Simulation summary

Calculations on La2YTiO6 (space group P3m1) with SevenNet-l3i5 (machine-learned potential) yield a minimum optical phonon frequency ω_min at the Γ point (imaginary modes negative) of -107.5 cm-1.
With PBE+U, we obtain for SrV4Au3O12 (space group P-1) a unit cell dimension a of 6.658 Å, a length of lattice vector b of 6.659 Å and a c-axis lattice parameter of 6.660 Å.